Simulation summary

Within ωB97M-V/SMD//B3LYP-D4 with no outer waters, aqueous complex formation ([Hf(OH)$_2$(H$_2$O)$_6$]^2+ + H$_2$O$_2$ = [Hf(HO$_2$)(OH)(H$_2$O)$_5$]^2+ + 2 H$_2$O) (ligand, in any protonation state: peroxide) (remark: not checked against measurements, and ωB97M-V/SMD's mean absolute error on binding constants is 8.1 log units) is found to have a logarithmic equilibrium constant log K at 25 °C of 3.9 and a Δ$_r$G° at 25 °C of -22.4 kJ mol⁻¹.
the aqueous-phase ligand substitution step [Zr(OH)$_2$(H$_2$O)$_6$]²⁺ + C$_2$H$_4$O$_2$ ⇄ [Zr(C$_2$H$_3$O$_2$)(OH)(H$_2$O)$_6$]²⁺ + H$_2$O (ligand, in any protonation state: acetate) was studied in ωB97M-V/C-PCM//B3LYP-D4 with no outer waters (remark: not checked against measurements, and ωB97M-V/SMD's mean absolute error on binding constants is 8.1 log units), where its logarithmic equilibrium constant log K at 25 °C equals 1.2.